Simulation summary

## a-TiO₂ (4.1 OH/nm²), MoO2Cl2 adsorbed on a full inhibitor layer of ethanol (bound by EtOH + OH* → C2H5O* + H2O; 4.1 per nm²), supercell area of 1.46 nm²
r2SCAN+rVV10 results
remark: not checked against measurements; one patch of a glass that a learned potential made
adsorption energy of the intact molecule, negative when bound: -1.10 eV

## clean NiSi(010) (Pnma setting, b the shortest axis), surface Ni atom (bonded to 4 Si, and to C and Al of the adsorbate; 0.4 Å above the adsorbate-free surface's top heavy atom) beside intact adsorbed AlEt3, coverage 0.89 × 10¹⁴ cm⁻²
RPBE ΔSCF on r2SCAN+rVV10 geometries results
remark: its lab check passed, but had no case like this; the thin slab distorts; the surface is metastable, as it has a lower form; its calibration, in a metal, may not carry over; at best metastable, as a reacted form is lower
Ni 2p3/2 binding energy (referenced to the Fermi level, calibrated to one measured line): 853.17 eV

## gaseous NH2F, name: fluoroamine
PBE0-D3(BJ)//ωB97X-D3(BJ) results
remark: not checked against measurements
IE_ad: 10.19 eV
EA (adiabatic, anion made up of loosely associated fragments): 1.24 eV
vertical detachment energy of the anion (weakly bound fragments): 3.78 eV

## the reaction RuF5* + H* → RuF4* + HF* on Ru(0001)
harmonic transition-state theory on r2SCAN+rVV10//rev-vdW-DF2 results
remark: the same calculation in rev-vdW-DF2 missed its lab check on barriers; probably too high; only an estimate, as no saddle converged
log10 of the forward rate constant in site⁻¹ s⁻¹ at 200 °C and unit coverages: -1.7
log10 of the forward rate constant in site⁻¹ s⁻¹ at 300 °C and unit coverages: 1.0
log10 of the forward rate constant in site⁻¹ s⁻¹ at 400 °C and unit coverages: 2.9
base-10 logarithm of the per-site reverse rate constant in s⁻¹ at 300 °C and unit coverages: 4.2

## Pca2_1 ZrO₂:(Gd,Ga) with 6.25% Gd and 6.25% Ga on the cation sublattice and 3.12% charge-compensating V_O on the O sublattice, mechanically free, single Zr₂₈Gd₂Ga₂O₆₂ SQS, monodomain, long axis as 1, polarization as 3, sign of P taken from the fluorite reference
hybrid DFT (HSE06) results
remark: not checked against measurements
second-order elastic constant C44: 68 GPa
second-order elastic constant C55: 26 GPa
second-order elastic constant C66: 82 GPa

## Si vacancy on the Ca/Si-terminated (001) surface of CrB-type CaSi, surface reconstruction not considered
DFT (r2SCAN) results
remark: not checked against measurements; may not be converged with the cell's size; uses lower magnetic states in which it wasn't relaxed; this ideal face wouldn't be stable in equilibrium
harmonic TST attempt frequency for the hop across [100]: 13 THz
imaginary frequency of the transition state across [100] (absolute value): 1.7 THz

## copper atom replacing indium in a free-standing InSe monolayer
dielectric-dependent range-separated hybrid r2SCAN results
remark: such values missed their lab check
trap level Et − Ev (+/0): 0.52 eV
trap depth Ec − Et (+/0): 2.65 eV
(+1/0) transition level referenced to vacuum: -6.42 eV
trap level Et − Ev (0/-): 2.03 eV
trap depth Ec − Et (0/-): 1.15 eV
(0/-1) transition level referenced to vacuum: -4.92 eV

## Pt substituting for one Ti atom at a depth of 1.3 Å in Al-terminated Al₃Ti(110)
BEEF-vdW on rescaled rev-vdW-DF2 geometries results
remark: the same calculation in rev-vdW-DF2 missed its lab check on pure metals
substitution energy of Pt for Ti relative to bulk Pt and bulk Ti: -0.22 eV
segregation energy relative to the equivalent site 4.0 Å below the surface (negative if this site is favored): 0.11 eV

## gas-phase dissociative electron attachment e⁻ + SiH3CH2SiH2Me → SiH3CH2SiHCH3 + H⁻, parent molecule: 1,3-disilabutane
ωB97M-V//ωB97X-D3(BJ) results
remark: not checked against measurements
thermodynamic energy threshold E_thr at 0 K: 3.21 eV

## amorphous In-Ga-Zn oxide (In:Ga:Zn = 1:4:1), random atom, defect-free
r2SCAN ΔSCF results
remark: not checked against measurements; a learned potential made the glass
ΔEB(Ga 2p) relative to the Ga average in the defect-free film (mean of 4 sites): -0.07 eV
minimum ΔEB(Ga 2p) over 4 sites, referenced to the mean for Ga in the defect-free film: -0.27 eV
Ga 2p core-level shift (CLS) from the mean Ga 2p BE of the defect-free film, maximum across 4 sites: 0.01 eV
1-sigma scatter of the gallium 2p core-electron binding energy shift (ΔCEBE) across 4 sites: 0.13 eV
ΔEB(In 3d) relative to the In average in the defect-free film (mean of 4 sites): -0.15 eV
minimum ΔEB(In 3d) over 4 sites, referenced to the mean for In in the defect-free film: -0.45 eV

## amorphous SiO2 with 4.1 OH per nm², reaction C5H9O2* + H2O → tBuCOOH + OH* at a full inhibitor layer of pivalic acid (bound by tBuCOOH + OH* → C5H9O2* + H2O; 2.8 per nm²), 1.45 nm² cell, gas at 10 Pa
transition-state theory on ωB97M-V//r2SCAN+rVV10 results
remark: r2SCAN+rVV10 missed its lab check on layers' densities and losses; one patch of a glass that a learned potential made; the slab has a lower form
−kB d ln k_des/d(1/T) of the gaseous product at 250 °C: 0.57 eV
decadic logarithm of the rate constant for release of the gaseous product from the surface in s⁻¹ at 250 °C: 11.1

## indium gallium oxide (amorphous, 1 In per 1 Ga), Ga atom (bonded to 4 O; 3.24 Å from the defect) at interstitial H (charge -1; as H on metal; nearest metals In at 1.7 Å, In at 2.0 Å, Ga at 3.2 Å, Ga at 3.5 Å and In at 3.5 Å)
LAK on r2SCAN geometries results
remark: such values missed their lab check; a learned potential made the glass; usually not the lowest form at this charge; includes a lasting rearrangement of the glass
⁷¹Ga C_Q: -9.4 MHz

## a-InGaZnO₄ (low density, 5.53 g/cc), Ga atom (bonded to 4 O at 1.80 to 1.87 Å), quenched, defect-free, sample ID 3
r2SCAN with semicore states results
remark: such values missed their lab check; a learned potential made the glass
⁷¹Ga C_Q: 15.1 MHz

## O on Se's site beside O on Se's site across the layer in free-standing monolayer 2H-WSe2
hybrid DFT (HSE06) results
remark: not checked against measurements
Eb for neutral defects (> 0 is attractive): 0.25 eV

## surface reaction between Al(CH₃)₂* and MoOCl₃* giving Al(CH₃)₂Cl* and MoOCl₂* on molybdenum (110)
rev-vdW-DF2 results
remark: this method missed its lab check; further bonds break past the saddle
activation energy relative to the separately adsorbed reactants: 0.13 eV

## dimerized Si(100) (2×1) carrying 6.8 Br atoms/nm² on former H sites of an adlayer of one H per dimer atom, recoil ejection of Br from the surface, outermost Br atom with 1 Br-Si bond to the surface, recoil along the outward surface normal, 1.18 nm² cell, 0 K
DFT (r2SCAN) results
Br–Si distance (bond to the surface, before recoil): 2.22 Å
Bader charge on the kicked Br atom before the kick: -0.65 e

## gas-phase dissociative electron attachment e⁻ + B(allyl)Cl2 → B(allyl)Cl + Cl⁻
r2SCAN-D4//ωB97X-D3(BJ) results
remark: not checked against measurements
thermodynamic energy threshold E_thr at 0 K: 0.75 eV

## a Si dangling bond (backed by two N and one O) near the interface of Si4O5N2 on Si(001), 4.1 Å into the amorphous Si4O5N2 from interface 1, total charge 0, reaction: Si-H + HF → Si-F + H2
r2SCAN + transition-state theory with a kT/h prefactor results
remark: one path at one site in one model; an end point may not be fully relaxed; more than one step, with one saddle converged; the products have a lower arrangement; not checked against measurements
log10(k_reverse [s⁻¹]) at 125 °C, incl. ZPE: -11.8
log10(k_reverse [s⁻¹]) at 400 °C, incl. ZPE: -1.5

## CuH adsorbed on Al-terminated θ-CuAl2(001)
RPBE//rev-vdW-DF2 results
remark: the same calculation in rev-vdW-DF2 missed its lab check
formation energy from bulk Cu and gaseous H₂: -0.03 eV

## free-standing h-BN monolayer with one six-membered ring removed, plus one Co adatom
HSE06+rVV10 on r2SCAN+rVV10 geometries results
remark: the same calculation in r2SCAN+rVV10 missed its lab check
−ΔE_ads at the most stable site, relative to the free atom: 4.38 eV
ΔE at the most stable site, relative to an adatom on the defect-free sheet: -4.12 eV

## O_i near the a-Al₂O₃/bixbyite In₂O₃(001) interface, 1.9 Å from interface 2 in a-Al₂O₃, coordinated by 2 Al and 1 In in the +2 charge state and by 4 Al in the -2 charge state
hybrid DFT (HSE06) results
remark: one site in one model; a metastable level; the glass itself may hold the carrier; the defect moves or rebonds away from this site; its depth differs with its charge; this method missed its lab check; includes rebonding
mass-weighted structural difference between the equilibrium geometries in charge states 0 and -1: 18.1 amu^½ Å

## F-43m InAs host with carbon incorporated at 3.12% of the indium lattice positions (5.6×10²⁰ cm⁻³), neutral dopants in a periodic supercell, lattice constants fixed at the undoped r2SCAN+rVV10 values, without SOC
HSE06 on r2SCAN geometries results
remark: not checked against measurements; its carriers are neither clearly free nor bound
VBM shift upon doping, with host-core alignment: -0.028 eV
VBM spectral weight: 94 %
carbon character of the valence band edge: 0.4 %

## amorphous Si₃N₄ with NH₂ and NH surface densities of 4.3 and 4.3 nm⁻², etch step (*N)3Si(NH2) + HCl(g) → (*N)3SiCl + NH3(g) (HCl replacing NH2), initial d(Si-N) = 1.73, 1.73, 1.79, 1.79 Å at the reacting Si, 1.73 Å bond broken, cell area 1.16 nm²
r2SCAN+rVV10 results
remark: one patch of a glass that a learned potential made; one site of one small amorphous model; the saddle covers only a later part of the step; the surface is metastable, as it has a lower form
Si-Cl distance at the transition state (a bond that the reaction forms): 2.14 Å
N-H distance at the transition state (a bond that the reaction forms): 1.01 Å
chlorine–hydrogen separation in the transition state for the bond that breaks: 2.59 Å
silicon–nitrogen separation in the transition state for the bond that breaks: 2.65 Å

## amorphous 2:2:1 indium-gallium-zinc oxide, O atom (neighbours Zn at 1.91 Å (which has 4 O), In at 2.14 Å (6 O), In at 2.18 Å (5 O), In at 2.25 Å (6 O)), melt-quench model no. 1, without defects, 1 eV smearing, energy calibration from the experimental ZnO peak position
r2SCAN with a full core hole results
remark: such values missed their lab check; a learned potential made the glass
O K-edge absorption threshold (taken at a cross-section of 0.25 Mb): 531.69 eV
absorption-weighted mean photon energy ⟨E⟩ at the O K edge from 528 to 548 eV: 538.68 eV
energy position of peak 1 of 3 in the O K-edge X-ray absorption near-edge structure: 533.6 eV
E_peak (O K-edge XAS, 2nd of 3 peaks): 538.5 eV
position of the 3rd of 3 oxygen K-edge X-ray absorption peaks: 545.0 eV

## wurtzite GaN (P63mc), Cr on Ga's site, charge +1, spin 1, about C3v symmetry, nucleus: N with 1 Cr at 1.88 Å and 3 Ga at 1.99 Å, 1.88 Å from the atom with the most spin, mean of 4 alike
r2SCAN on HSE06 geometries results
¹⁴N nuclear quadrupole coupling constant: 0.07 MHz
∫(ρ↑ − ρ↓) dV over the atom's Voronoi cell: -0.013 electrons

## Mg₃Hg (R32), r²SCAN geometry
hybrid DFT (HSE06) results
areal ballistic conductance for transport normal to the (0001) plane: 0.432 ×10¹⁵ S/m²
areal ballistic conductance for transport normal to the (101̄0) plane: 0.453 ×10¹⁵ S/m²
areal ballistic conductance for transport normal to the (112̄0) plane: 0.448 ×10¹⁵ S/m²
areal ballistic conductance for transport normal to the (101̄1) plane: 0.449 ×10¹⁵ S/m²

## gas-phase dissociative electron attachment e⁻ + BHMeCl → BHCl + CH3⁻
ωB97M-V//ωB97X-D3(BJ) results
remark: not checked against measurements
thermodynamic energy threshold E_thr at 0 K: 4.53 eV

## elementary step CCCHCHCC* → CCCHCCC* + H* at the Al/Ir-terminated (110) surface of IrAl
optB88-vdW//rev-vdW-DF2 results
remark: not checked against measurements
ΔE_rxn (species adsorbed separately): 0.92 eV

## bare Cu(111) slab, reaction MoCp2H2 → C10H11Mo* + H* (by C-H scission; MoCp2H2 = bis(cyclopentadienyl)dihydridomolybdenum), supercell area of 0.88 nm²
RPBE//r2SCAN+rVV10 results
remark: not checked against measurements
reaction energy before product desorption, relative to the separated reactants: 0.78 eV

## 3C-GaP, substitutional N impurity at the P site, charge-neutral
DFT (r2SCAN) results
d(N–Ga) for the 4 closest Ga atoms: 2.06 Å
N–Ga stretching force constant for the 4 nearest Ga neighbors: 4.3 eV/Å²

## Lu-doped wurtzite AlN with Lu on 33.3% of cation sites, (0001) growth plane, -2% biaxial strain, disorder represented by a single quasi-random Al₃₂Lu₁₆N₄₈ supercell
r2SCAN+rVV10 results
remark: this method missed its lab check
electromechanical coupling coefficient k_t²: 8.7 %

## reaction [Cu(NH₂OH)(H₂O)₅]²⁺ ⇌ [Cu(NH₂OH)(OH)(H₂O)₃]⁺ + H₂O + H⁺ in aqueous solution, ligand, in any protonation state: hydroxylamine
PBE0-D3(BJ)/SMD//B3LYP-D4 with no outer waters and a literature proton hydration energy results
remark: the same calculation in ωB97M-V/SMD missed its lab check; the method's mean absolute error on like measurements is 4.1 log units
pKa value at 25 °C: 4.0